DFT results

formula  space group  functional  remark  E_f [eV per atom]
orthorhombic Mo₄IrPt₂Ag  No. 25  PBEsol  doubtful: it includes the strain energy of another functional's geometry  -0.1